Simulation summary

rev-vdW-DF2//r2SCAN+rVV10 run on bare Ru(0001) surface, inhibitor layer of butyl(dimethylamino)dimethylsilane (bound by SiMe2(nBu)(NMe2) → SiC8H20N* + ½ H2), 1.57 nm² surface unit cell (remark: r2SCAN+rVV10 missed its lab check on layers' densities and losses) finished: saturation coverage θ_sat (filled until no sites remain or further molecules gain over 1.4 eV less than the first) = 1.9 molecules per nm²
DFT (r2SCAN) run on 4H-silicon carbide (P63mc), Ca atom occupying a Si lattice site, Si_k site, net magnetic moment 2 μB when the charge is 0 and 1 μB when it is -1 (remark: the spin is unsure; this method missed its lab check) finished: acceptor ionization energy (0/-) = 0.79 eV, trap depth Ec − Et (0/-) = 1.82 eV
PBE0-D3(BJ)//ωB97X-D3(BJ) run on the gas-phase ion-pair formation e⁻ + AlH2(CF3) → AlH(CF3)⁺ (rearranged) + H⁻ + e⁻ (remark: not checked against measurements) finished: thermodynamic energy threshold E_thr at 0 K = 9.17 eV
r2SCAN+rVV10 run on (100) crystal face of the δ form of ZnCl2, reaction Zn* + Cl* + HNMe2(g) → Zn(NMe2)* + HCl(g) at a top Zn atom (originally bonded to 4 Cl), surface unit cell of 1.82 nm² (remark: not checked against measurements) finished: ΔE_uptake of the ligand = 0.66 eV
DFT (r2SCAN) run on bcc Mo(111) with a flat, clean surface, 155 Å² surface cell finished: relative change of the spacing between the first and second atomic layers on relaxation = -20.7 %
detailed balance with unit sticking on r2SCAN+rVV10//rev-vdW-DF2 run on surface-bound Al(CH3CH(CH2)CH3)2I on Al3Ti(110) with aluminum termination (remark: the same calculation in rev-vdW-DF2 missed its lab check on binding energies; some starts fell apart, so it may be short-lived) finished: lg(k_des/s⁻¹) at T = 200 °C = 2.6, lg(k_des/s⁻¹) at T = 300 °C = 5.4, lg(k_des/s⁻¹) at T = 400 °C = 7.4
B2GP-PLYP-D3(BJ)//ωB97X-D3(BJ) run on gas-phase dissociative electron attachment e⁻ + SnCl3(NMe2) → SnCl2(NMe2) + Cl⁻ (remark: not checked against measurements) finished: thermodynamic energy threshold E_thr at 0 K = -0.29 eV
r2SCAN-D4//rev-vdW-DF2 run on solid C9H27ClSi4 (SMILES C[Si](C)(C)[Si](Cl)([Si](C)(C)C)[Si](C)(C)C), molecular crystal, space group Pa-3, 8 formula units per primitive cell (remark: the same calculation in rev-vdW-DF2 missed its lab check on differences between like compounds) finished: sublimation energy at 0 K without ZPE = 84.0 kJ mol⁻¹, subl. enthalpy (298 K, ΔE_static − 2RT approximation) = 79.1 kJ mol⁻¹, D4 London dispersion contribution to the sublimation energy (no vibrations) = 59.7 kJ mol⁻¹
transition-state theory on r2SCAN-D4//PBE0-D3(BJ) run on gas-phase reaction GeCl3(OiPr) → GeHCl3 + Me2CO (remark: not checked against measurements) finished: log10 k_uni (s⁻¹) in the high-pressure limit at 200 °C = -12.8, log10 k_uni (s⁻¹) in the high-pressure limit at 300 °C = -8.3, log10 k_uni (s⁻¹) in the high-pressure limit at 400 °C = -5.1
LDA on r2SCAN+rVV10 geometries run on a shorted capacitor of polar (Pca21) Hf0.5Zr0.5O2 (001) between W(110) electrodes, 8 cation planes thick, ordered alloy, bcc W strained to fit the film, abrupt single-domain model, polarization counted from cubic fluorite, with 1/2 O added and 1/2 H added for each outermost cation at its top interface (remark: not checked against measurements; such voltages were far off in lab checks, mostly with the wrong sign) finished: built-in voltage (ΦBn,top − ΦBn,bottom)/q at D = 0 = -0.04 V
ωB97M-V/SMD//B3LYP-D4 run on Si–O bond-breaking reaction in NH3-assisted aqueous hydrolysis of a low-k organosilicate, modeled by the Si(CH3)(OH)2-OSiH3 cluster, 3 additional explicit water molecules, 1 M etchant, associative mechanism (remark: this method missed its lab check; the change with temperature is unreliable) finished: activation free energy at 80 °C (largest rise from the reactants or any earlier minimum) = 81.4 kJ mol⁻¹, log10 of the Eyring rate constant per bond (s⁻¹) at 80 °C and 1 M etchant = 0.8
DLPNO-CCSD(T)/CBS//B3LYP-D4 plus ωB97M-V/SMD solvation run on Ge-Si bond breaking by OH⁻(aq) in SiGe modeled as a GeH3-SiH3 cluster, extra explicit H2O: 3, etchant: 1 mol/L, pathway: direct, no adduct (remark: this method missed its lab check; the change with temperature is unreliable; ωB97M-V's barriers for Ge and SiGe are far above those from measured etch rates) finished: log10 of the Eyring rate constant per bond (s⁻¹) at 80 °C and 1 M etchant = -6.6
DFT (PBEsol) run on hydroxylated monoclinic HfO2(-111), with 2.3 terminal OH and 2.3 bridging OH per nm², band of the Hf-O stretch of OH bonded to Hf (mixed with the torsion of OH bonded to Hf; one mode per cell) at the reacting site before the step O-H* + SiMe2(NMe2)2 → O-SiMe2(NMe2)* + HNMe2, 1.3 nm² cell finished: mean internuclear distance r of the bonds taking part in the stretch = 2.049 Å
DD-PBE0 on HSE06 geometries run on silicon, substitutional Zn dopant adjacent to F in an interstitial position, 0 charge state, S = 1/2, symmetry close to Cs finished: summed spin population Σρ(F) = 0.02 electrons, summed spin population Σρ(Si) = 0.87 electrons, summed spin population Σρ(Zn) = 0.12 electrons
rev-vdW-DF2//r2SCAN+rVV10 run on TiN (100), bare, (1-ethyl-1,4-cyclohexadiene)(ethylbenzene)ruthenium adsorbed on a full inhibitor layer of 3-hexyne (bound by hexyne → C6H9* + ½ H2; 2.8 per nm²), less one molecule per cell,, 1.78 nm² surface unit cell (remark: not checked against measurements) finished: adsorption energy of the intact molecule, negative when bound = -0.86 eV
scalar-relativistic LDA run on isolated neutral Ne–Nb diatomic system, lowest-lying state found, measured from the free-atom dissociation limit (remark: not checked against measurements) finished: pair potential V(r) at r = 0.2 Å = 7794.4 eV, pair potential V(r) at r = 0.25 Å = 4862.1 eV, pair potential V(r) at r = 0.3 Å = 3169.6 eV, pair potential V(r) at r = 0.35 Å = 2157.9 eV, pair potential V(r) at r = 0.4 Å = 1530.0 eV, pair potential V(r) at r = 0.45 Å = 1121.3 eV
r2SCAN+rVV10 run on bare NiSi (010) substrate (Pnma axes, b < a, c), N atom (bonded to 2 C and Si; one of 2 alike) of intact adsorbed SiH(NMe2)3, adsorbed at an areal density of 0.89/nm² (remark: the thin slab distorts; the surface is metastable, as it has a lower form; at best metastable, as a reacted form is lower) finished: d(N–C) = 1.45 Å, d(N–Si) = 1.72 Å, height above the topmost non-hydrogen atom of the adsorbate-free surface = 3.4 Å
a collision-limit estimate on ωB97M-V//PBE0-D3(BJ) run on the gas-phase reaction TeH(nPr) → TeH + nPr (remark: not checked against measurements; spin-orbit coupling is treated only roughly) finished: log10 of the upper limit to the high-pressure-limit rate constant (s⁻¹) at 200 °C = -5.1, log10 of the upper limit to the high-pressure-limit rate constant (s⁻¹) at 300 °C = -1.1, log10 of the upper limit to the high-pressure-limit rate constant (s⁻¹) at 400 °C = 1.7
transition-state theory on rev-vdW-DF2//r2SCAN+rVV10 run on bare Pt(111) surface, HfCl4 adsorbed on a full inhibitor layer of butanethiol (bound by BuSH → C4H9S* + ½ H2; 5.4 per nm²), in-plane cell area 1.67 nm², pressure of the gas 10 Pa (remark: not checked against measurements; with estimated vibrations) finished: log10(equilibrium coverage) of the molecularly adsorbed species at 250 °C, as a fraction of sites and with reactions neglected = -10.4
hybrid DFT (HSE06) run on In2 Li1 Pd1 (Fm-3m), crystal structure from r2SCAN finished: ρλ at constant λ = 12.3 ×10⁻¹⁶ Ω m²
optB88-vdW//rev-vdW-DF2 run on elementary step Nb(CO)* → Nb* + CO* on the Si-terminated NbSi2(10-12) slab (remark: this method puts whole depositions too far uphill; the surface itself rearranges) finished: reaction energy with each species adsorbed separately = 0.51 eV
DFT (r2SCAN) run on Σ67 (337)[1-10] symmetric tilt grain boundary in fcc Ag (remark: this method missed its lab check; a lower structure may exist; may depend on the cell's size) finished: grain boundary energy = 0.375 J/m², area-normalised excess volume = 0.19 Å
DFT (r2SCAN) run on beta-Ga2O3 (C2/m), N on O's site next to a vacancy of Ga, charge +4, at a 4-fold site of Ga and a 4-fold site of O, C1 but nearly Cs symmetry, local vibrational mode: the 2nd highest of 3 (remark: its lab check passed, but had no case like this) finished: harmonic ¹⁴N → ¹⁵N isotope shift for the defect N atom = -33.2 1/cm
ωB97M-V without VV10//ωB97X-D3(BJ) run on gaseous SH(NMe2), name: (dimethylamido)hydridosulfur finished: μ = 1.76 D
ωB97M-V//PBE0-D3(BJ) run on gas-phase reaction MoOBr3 + SiH4 → Mo(O)HBr2 + SiH3Br (remark: not checked against measurements) finished: ΔrH(298 K) = 10.2 kJ mol⁻¹, Gibbs energy change on reaction at 298 K and 1 bar = 5 kJ mol⁻¹, Gibbs energy change on reaction at 500 K and 1 bar = 0.0 kJ mol⁻¹, Gibbs energy change on reaction at 700 K and 1 bar = -6 kJ mol⁻¹
ωB97X-D3(BJ) run on gaseous SbMe2(SMe)⁺, doublet, cation of: (methanethiolato)dimethylantimony finished: vibrational zero-point energy = 3.064 eV
r2SCAN+rVV10 run on bare Co(0001) surface, reaction Hf(NO3)4 → HfN4O12* (with its ring open), 0.84 nm² surface unit cell (remark: this method missed its lab check on barriers; a lower path may exist) finished: transition-state energy relative to the separated reactants = -2.63 eV
DFT (r2SCAN) run on Ca/Hf co-substituted AlN in the layered hexagonal phase, kept flat, with cation-site fractions of 12.5% and 12.5%, respectively, cell and ions relaxed to zero stress, single Al36Ca6Hf6N48 SQS cell (remark: not checked against measurements) finished: total energy difference with respect to the wurtzite phase = 175.1 meV per formula unit
ωB97M-V//ωB97X-D3(BJ) run on gas-phase dissociation ZnEt2(NMe3) → ZnEt(NMe3) + C2H5 (remark: not checked against measurements) finished: energy required to break the bond at T = 0 K = 2.92 eV
HSE06 on r2SCAN+rVV10 geometries run on AlN with 8.33% cation-site B doping in the layered-hexagonal (h-BN-type) phase, layers held planar, in-plane lattice fixed to that of wurtzite (0001) at +2% biaxial strain, one Al44B4N48 special quasirandom structure (remark: this method missed its lab check) finished: computed band gap Eg (counting any defect levels) = 4.7 eV
r2SCAN-D4//ωB97X-D3(BJ) (ωB97X-V for some structures) run on reactant complex of the gas-phase reaction Ru(cymene) + Si(NH2)4 → RuH(NHSi(NH2)3)(cymene), triplet; second reactant: a molecular model of an amino group; surface modeled: silicon nitride; cymene: p-cymene (remark: not checked against measurements) finished: enthalpy relative to the separated reactants at 298 K = -125.0 kJ mol⁻¹
rev-vdW-DF2//r2SCAN+rVV10 run on MgCl2(10-14), ligand transfer Cl* + H(Me2amd) → Me2amd* + HCl (Me2amd = N,N'-dimethylacetamidinate), which hands Me2amd to a top Mg atom (originally bonded to 5 Cl), surface unit cell of 1.56 nm² (remark: not checked against measurements; the product has a lower form) finished: reaction energy at infinite separation of both reactants and products = 0.96 eV, energy change on desorption of the gaseous product = 0.52 eV